Simulation summary

one H2O molecule on free-standing graphene with a trivacancy (dissociated and chemisorbed) was studied in rev-vdW-DF2 on r2SCAN+rVV10 geometries (remark: bonds of the sheet break open; one such state, which may not be the lowest; the spin state depends on the k-mesh), where its total magnetization equals 0.01 μ_B.
Within DFT-HSE06, oxygen vacancy near the a-La2O3/a-SiO2 interface (0.1 Å into the amorphous SiO2 from interface 2, at a site bonded to 2 La + 1 Si) (remark: one site in one model) is found to have a net spin moment of the cell at charge 0 of 0.00 μ_B and a minimum Si-La distance across the vacancy (q = 0) of 3.29 Å.
one H atom on free-standing graphene with a V2 defect (at the transition state for passing through) was studied in rev-vdW-DF2 on r2SCAN+rVV10 geometries (remark: the spin state depends on the k-mesh), where its total magnetization equals 0.00 μ_B.
Within rev-vdW-DF2 on r2SCAN+rVV10 geometries, one Br atom on suspended graphene containing a double vacancy with its 4 rim C atoms replaced by N (at the transition state for passing through) (remark: the spin state depends on the k-mesh) is found to have a total magnetization of 0.89 μ_B.
interstitial Si near the interface of HfO2/SiO2 on Si(001) (2.6 Å into the amorphous SiO2 from interface 1, the upper (001) face of Si against SiO2, bonded to 2 O at charge +2, bonded to 1 O + 2 Si at charge -2) was studied in DFT-HSE06 (remark: one site in one model; the defect moves or rebonds away from this site), where its net spin moment of the cell at charge -1 equals 1 μ_B, its shortest bond length of the Si atom, to O, charge state -1 equals 1.635 Å, its partial charge of the silicon atom from intrinsic atomic orbitals, charge state -1 equals 0.36 e and its highest Hirshfeld atomic spin density, on Si, q = -1 equals 0.59 μ_B.
an O vacancy with added H near the interface of amorphous Al2O3 on ZnO(11-20) (0.5 Å into the ZnO from interface 1) was studied in DFT-HSE06 (remark: one site in one model), where its net spin moment of the cell at charge +1 equals 0.00 μ_B, its shortest bond length of the H atom, to Zn, charge state +1 equals 1.815 Å and its partial charge of the hydrogen atom from intrinsic atomic orbitals, charge state +1 equals -0.59 e.
Within DFT-HSE06, zinc on the hafnium site near the interface of a-HfO2 on a-InGa3Zn2O8 (1.0 Å into the amorphous HfO2 from interface 1, at a site bonded to 5 O) (remark: one site in one model) is found to have a net spin moment of the cell at charge 0 of 0.00 μ_B, a shortest bond length of the Zn atom, to O, charge state 0 of 1.926 Å and a partial charge of the zinc atom from intrinsic atomic orbitals, charge state 0 of 1.53 e.
Within DFT-HSE06, an O vacancy near the interface of nitrided SiO2 on 4H-SiC(11-20) (4.6 Å into the amorphous SiO2 from interface 1, at a site bonded to 2 Si) (remark: one site in one model) is found to have a net spin moment of the cell at charge +1 of 1 μ_B, a d(Si–Si), shortest across the vacancy in the +1 charge state of 4.02 Å and a highest Hirshfeld atomic spin density, on Si, q = +1 of 0.66 μ_B.
one F atom on suspended graphene with a hexagonal hexavacancy whose 6 edge carbons are substituted with O (where it lands) was studied in rev-vdW-DF2 on r2SCAN+rVV10 geometries, where its total magnetization equals 1 μ_B.
Within rev-vdW-DF2 on r2SCAN+rVV10 geometries, 1H-MoS2 monolayer (free-standing) with one upper-face S replaced by O, plus one H atom (where it lands from below) is found to have a total magnetization of 1 μ_B.
Within DFT-HSE06, interstitial H near the amorphous Al2O3/β-Ga2O3(-201) interface (4.7 Å into the amorphous Al2O3 from interface 1, bonded to 1 O at charge +1, bonded to 2 Al at charge -1) (remark: one site in one model; its depth differs with its charge) is found to have a net spin moment of the cell at charge +1 of 0.00 μ_B, a shortest bond length of the H atom, to O, charge state +1 of 0.972 Å and a partial charge of the hydrogen atom from intrinsic atomic orbitals, charge state +1 of 0.41 e.
near-interfacial In_i defect in an a-HfO2/a-In3GaZn2O8 stack (0.7 Å into the amorphous In3GaZn2O8 from interface 1, bonded to 5 O at charge +3, bonded to 1 Hf + 3 O + 1 Zn at charge +1) was studied in DFT-HSE06 (remark: one site in one model), where its net spin moment of the cell at charge +2 equals 1 μ_B, its shortest bond length of the In atom, to O, charge state +2 equals 2.090 Å, its partial charge of the indium atom from intrinsic atomic orbitals, charge state +2 equals 0.78 e and its highest Hirshfeld atomic spin density, on In, q = +2 equals 0.38 μ_B.
Within DFT-HSE06, Au adsorbed on free-standing single-layer MoSi2N4 (remark: such sites, shapes and spins missed their lab check) is found to have a net magnetic moment from spin at q = +1 of 0.0 μ_B, a separation between the Au atom and its closest neighbour, N, for q = +1 of 2.08 Å, an elevation of the gold atom above the sheet's outer plane of atoms with charge +1 of 2.13 Å, a Bader (QTAIM) charge of the Au atom, q = +1 of 0.51 e, a net magnetic moment from spin at q = 0 of 1 μ_B and a separation between the Au atom and its closest neighbour, N, for q = 0 of 2.60 Å.
As-for-Ga substitution near the interface of pseudomorphic In0.5Ga0.5As on InP(001) (2.3 Å into the In0.5Ga0.5As from interface 1, at a site bonded to 4 As) was studied in DFT-HSE06 (remark: one site in one model), where its net spin moment of the cell at charge +2 equals 0.00 μ_B, its nearest-neighbour distance of the As atom (As–As), q = +2 equals 2.468 Å and its partial charge of the arsenic atom from intrinsic atomic orbitals, charge state +2 equals 0.34 e.
Within DFT-HSE06, an N dangling bond (backed by two Si) with added H near the interface of SiO2 on Si3N4 (model 2) (2.9 Å into the amorphous Si3N4 from interface 2) (remark: one site in one model) is found to have a net spin moment of the cell at charge 0 of 0.00 μ_B.
a Ge vacancy near the interface of pseudomorphic Si0.5Ge0.5 on Si(001) (2.1 Å into the Si0.5Ge0.5 from interface 1, at a site bonded to 4 Si) was studied in DFT-HSE06 (remark: one site in one model), where its net spin moment of the cell at charge 0 equals 0.00 μ_B and its d(Si–Si), shortest across the vacancy in the 0 charge state equals 2.85 Å.
an O dangling bond (backed by two Hf) with Cl in place of the O near the interface of amorphous HfO2 on monolayer MoS2 (1.2 Å into the amorphous HfO2 from interface 2) was studied in HSE06+D3(BJ) (remark: one site in one model), where its net spin moment of the cell at charge 0 equals 0.00 μ_B, its shortest bond length of the Cl atom, to Hf, charge state 0 equals 2.543 Å and its partial charge of the chlorine atom from intrinsic atomic orbitals, charge state 0 equals -0.33 e.
Within DFT-HSE06, an N dangling bond + F, backed by two Si, near the interface of Si3N4 on polar GaN faces (5.4 Å into the amorphous Si3N4 from interface 1, the Ga face, (0001), of GaN against Si3N4) (remark: one site in one model; the passivant doesn't stay bonded at the defect; the defect moves or rebonds away from this site) is found to have a net spin moment of the cell at charge -2 of 0.00 μ_B, a shortest bond length of the F atom, to Si, charge state -2 of 1.579 Å and a partial charge of the fluorine atom from intrinsic atomic orbitals, charge state -2 of -0.54 e.
Within DFT-HSE06, interstitial oxygen near the interface between Si4O5N2 and Si(001) (2.7 Å into the amorphous Si4O5N2 from interface 1, bonded to 1 N + 1 Si at charge 0, bonded to 2 Si at charge -2) (remark: one site in one model) is found to have a net spin moment of the cell at charge 0 of 0.00 μ_B, a shortest bond length of the O atom, to N, charge state 0 of 1.429 Å and a partial charge of the oxygen atom from intrinsic atomic orbitals, charge state 0 of -0.58 e.
Ti_Si associated with H near the HfO2/SiO2/Si0.75Ge0.25(001) interface, Si0.75Ge0.25 strained to Si (3.2 Å into the Si0.75Ge0.25 from interface 1, the upper (001) face of Si0.75Ge0.25 against SiO2) was studied in DFT-HSE06 (remark: one site in one model), where its net spin moment of the cell at charge -1 equals 0.00 μ_B.
one F atom on free-standing monolayer h-BN with a six-atom hole (one ring) (where it lands) was studied in rev-vdW-DF2 on r2SCAN+rVV10 geometries, where its total magnetization equals 1 μ_B.
the O interstitial near the amorphous Al2O3/monolayer MoS2 interface (0.4 Å into the monolayer MoS2 from interface 1, bonded to 1 S at charge 0, bonded to 2 Al + 1 H at charge -2) was studied in HSE06+D3(BJ) (remark: one site in one model; the defect moves or rebonds away from this site), where its net spin moment of the cell at charge 0 equals 0.00 μ_B, its shortest bond length of the O atom, to S, charge state 0 equals 1.466 Å and its partial charge of the oxygen atom from intrinsic atomic orbitals, charge state 0 equals -0.82 e.
one F atom on free-standing monolayer 1H-WS2 with one S vacancy in the upper face (where it lands from above) was studied in rev-vdW-DF2 on r2SCAN+rVV10 geometries, where its total magnetization equals 1 μ_B.
Within DFT-r2SCAN, an interstitial Sn atom in a-SiC:H with 42% H (charge +2, mean over cells' lowest sites) (remark: the glass is a bond-switching model) is found to have a total magnetisation of 0.0 μ_B.
1H-MoS2 monolayer (free-standing) with two nearest-possible S vacancies on opposite faces, plus one F atom (at the transition state for passing through) was studied in HSE06-D3(BJ) on r2SCAN+rVV10 geometries (remark: bonds of the sheet break open), where its total magnetization equals 1 μ_B, its magnitude of the largest atomic moment opposing the main one, in its PAW sphere equals 1.09 μ_B, its largest on-site moment in the PAW sphere, magnitude equals 1.26 μ_B and its theoretical electronic bandgap at the Gamma point (periodic sheet, 79 atoms) equals 1.46 eV.
N on Si's site near the interface of pseudomorphic Si0.75Ge0.25 on Si(001) (2.4 Å into the Si0.75Ge0.25 from interface 1, at a site bonded to 4 Si) was studied in DFT-HSE06 (remark: one site in one model), where its net spin moment of the cell at charge 0 equals 1 μ_B, its shortest bond length of the N atom, to Si, charge state 0 equals 1.834 Å, its partial charge of the nitrogen atom from intrinsic atomic orbitals, charge state 0 equals -0.95 e and its highest Hirshfeld atomic spin density, on Si, q = 0 equals 0.48 μ_B.
one N atom on free-standing monolayer h-BN with a six-atom hole (one ring) whose 6 rim atoms each carry one H (at its deepest site) was studied in RPBE-D3(0) on r2SCAN+rVV10 geometries (remark: a lower state that displaces an atom of the sheet isn't counted), where its total magnetization equals 1 μ_B.
a Ga dangling bond (backed by three As) with Ge in place of the Ga near the interface of Al2O3 on In0.5Ga0.5As(110) (0.8 Å into the In0.5Ga0.5As from interface 2, the lower (110) face of In0.5Ga0.5As against Al2O3) was studied in DFT-HSE06 (remark: one site in one model), where its net spin moment of the cell at charge +2 equals 0.00 μ_B, its shortest bond length of the Ge atom, to As, charge state +2 equals 2.389 Å and its partial charge of the germanium atom from intrinsic atomic orbitals, charge state +2 equals 0.37 e.
a Ga dangling bond (backed by three N) with added F near the interface of HfO2 on GaN(0001) (0.7 Å into the GaN from interface 1, the Ga face, (0001), of GaN against HfO2) was studied in DFT-HSE06 (remark: one site in one model; the passivant also bonds to other atoms), where its net spin moment of the cell at charge 0 equals 0.00 μ_B, its shortest bond length of the F atom, to Ga, charge state 0 equals 1.821 Å and its partial charge of the fluorine atom from intrinsic atomic orbitals, charge state 0 equals -0.54 e.
C on O's site with added H near the interface of amorphous SiO2 on amorphous InGaZnO4 (6.7 Å into the amorphous InGaZnO4 from interface 2) was studied in DFT-HSE06 (remark: one site in one model), where its net spin moment of the cell at charge +4 equals 1 μ_B and its highest Hirshfeld atomic spin density, on C, q = +4 equals 0.35 μ_B.
Within DFT-HSE06, an extra carbon atom in an interstitial position near the (001) Si/SiO2 boundary (atomistic model 2) (1.3 Å into the Si from interface 1, bonded to 3 Si at charge +1, bonded to 3 Si at charge -2) (remark: one site in one model) is found to have a net spin moment of the cell at charge 0 of 0.00 μ_B, a shortest bond length of the C atom, to Si, charge state 0 of 1.745 Å and a partial charge of the carbon atom from intrinsic atomic orbitals, charge state 0 of -1.25 e.
Within HSE06+D3(BJ), an S vacancy with added F near the interface of amorphous HfO2 on monolayer WS2 (1.5 Å into the monolayer WS2 from interface 1) (remark: one site in one model; its depth differs with its charge) is found to have a net spin moment of the cell at charge -2 of 1 μ_B, a shortest bond length of the F atom, to Hf, charge state -2 of 1.944 Å, a partial charge of the fluorine atom from intrinsic atomic orbitals, charge state -2 of -0.54 e and a highest Hirshfeld atomic spin density, on W, q = -2 of 0.46 μ_B.